DFT results

Calculations on the (110) surface of ScNiCu [I4mm] (9.0 Å film) with PET-OMat-S (machine-learned potential) yield a γ_surf of 1.23 J m-2.

Calculations on triclinic Al₁₉MgMo₄ [P1, triclinic] (close dopant pair) with HSE03 yield an electronic density of states near the Fermi level (within about 0.4 eV) of 0.166 states/eV per atom.

Calculations on the point defect V_Ba (q = 0) in tetragonal ordered BaAg₂Sn₀.₅Ge₁.₅ [P4̄m2, tetragonal] (calculated in a cell of 30 atoms) with HSE06 hybrid DFT yield an electronic density of states near the Fermi level (within about 0.4 eV) of 0.442 states/eV per atom.

With DFT-LDA, we obtain for a (10-10) film of Ba2LaAg6 (about 7 Å thick ({11-20} on the underlying hexagonal axes), with Cd for the outermost Ag) (remark: doubtful) an electronic density of states near the Fermi level (within about 0.2 eV) of 0.940 states/eV per atom.

With DFT (PBEsol), we obtain for a neutral Zn vacancy (13-fold site) in Au2CuZn4 [R-3m] (28-atom cell) an electronic density of states near the Fermi level (within about 0.4 eV) of 0.269 states/eV per atom.

Calculations on a (112̄0)-oriented surface of hexagonal RuLa [P6₃/mmc, hexagonal] (9.7 Å thick) with HSE06 hybrid DFT yield a calculated VBM–CBM gap of 0.00 eV.

Calculations on the (101) surface of ZrNi2Ge3 [I4/mmm] (7.7 Å film) with HSE06 hybrid DFT yield a calculated VBM–CBM gap of 0.00 eV.

With HSE06 hybrid DFT, we obtain for a (110)-oriented surface of tetragonal Al₂GeTe [I4̄2d, tetragonal] (19.0 Å thick) a γ_surf of 0.66 J m-2.

With DFT (PBEsol), we obtain for a (101̄0)-oriented surface of trigonal Co₃Ru [P3̄m1, trigonal] (8.9 Å thick) a γ_surf of 2.57 J m-2.

With DFT (PBEsol), we obtain for a (110)-oriented surface of tetragonal Sc₃BC₃ [P4/mmm, tetragonal] (4.7 Å thick) an electronic density of states near the Fermi level (within about 0.2 eV) of 0.142 states/eV per atom.

Calculations on the point defect Sb_Sn in tetragonal Rh₃BSn [I4/mcm, tetragonal] (1 of 6 replaced) with r2SCAN meta-GGA yield a lattice parameter a of 5.722 Å, a c of 8.520 Å, a mean dopant–neighbour distance over the 8 closest atoms of 2.719 Å and a ΔV/V (per-atom volumes) of 0.178 %.

Calculations on the (110) surface of Pt2Ni3 [I4/mmm] (5.7 Å film) with r2SCAN meta-GGA yield a net magnetic moment μ of 0.69 μB per atom.

With HSE06 hybrid DFT, we obtain for the point defect Bi_Nb (site 1 of 2) in trigonal Nb₂TaN₃ [P3̄m1, trigonal] (1 of 16 replaced) a substitution energy E_sub of 7.46 eV.

Calculations on the point defect P_Te in trigonal RuSc₆Te₂ [P31m, trigonal] (1 of 6 replaced) with HSE06 hybrid DFT yield an electronic density of states near the Fermi level (within about 0.4 eV) of 0.614 states/eV per atom.

With DFT (PBEsol), we obtain for a (112̄0)-oriented surface of rhombohedral In₅NP₂Sb₂ [R3m, rhombohedral] (6.3 Å thick) (remark: doubtful: the cells may differ in a second way, such as a distortion that only some of them made, so their differences needn't come from the stated change) a γ_surf of 0.43 J m-2.

Calculations on the (100) surface of Sc4TiN4 [I4/m] (7.0 Å film) with DFT (PBEsol) yield an electronic density of states near the Fermi level (within about 0.2 eV) of 0.469 states/eV per atom.

With HSE06 hybrid DFT, we obtain for a (110)-oriented surface of cubic AlZnCuPd [F4̄3m, cubic] (6.3 Å thick) a calculated VBM–CBM gap of 0.00 eV.

Calculations on the point defect Be_O (3-fold site) in orthorhombic Pb₃O₄ [Pbam, orthorhombic] (1 of 16 replaced) with HSE06 hybrid DFT yield a lattice parameter a of 7.005 Å, a lattice parameter b of 10.15 Å, a c of 3.470 Å, a mean dopant–neighbour distance over the 3 closest atoms of 2.614 Å and a ΔV/V (per-atom volumes) of 0.851 %.

With vdW-DF2, we obtain for a (110) film of Zn₂AuTi (~9 Å thick, outermost Zn replaced by Cd) an electronic density of states near the Fermi level (within about 0.2 eV) of 0.617 states/eV per atom.

Calculations on tetragonal AuNi₂Pt₃ [P4/mmm, tetragonal] with EAM (force field) yield a compression modulus of 203 GPa.

Calculations on the point defect Cr_Nb in tetragonal Ir₂FeNb [P4/mmm, tetragonal] (1 of 8 replaced) with DFT (PBEsol) (remark: doubtful) yield an electronic density of states near the Fermi level (within about 0.4 eV) of 0.793 states/eV per atom, a spin polarization near E_F of -31.13 %, a net magnetic moment of the simulation cell (spin only) of 7.269 Bohr magnetons and a largest single-site spin moment (m_max) of 1.357 Bohr magnetons.

With r2SCAN+D4, we obtain for the point defect Te_S in monoclinic AuAgS [P2₁/m, monoclinic] (1 of 12 replaced) a substitution energy E_sub of 0.47 eV.

Calculations on a (100) film of Ni₃Fe₇ (~13 Å slab cut parallel to {110} of the cubic parent structure, with Ru occupying the outermost Fe sites) with r2SCAN meta-GGA yield an electronic density of states near the Fermi level (within about 0.2 eV) of 0.772 states/eV per atom, a spin polarization near E_F of -64.65 % and a largest single-site spin moment (m_max) of 2.982 Bohr magnetons.

With DFT (PBEsol), we obtain for a (112̄0)-oriented surface of rhombohedral Co₄Ir₃ [R3̄m, rhombohedral] (5.2 Å thick) a net magnetic moment μ of 1.06 μB per atom.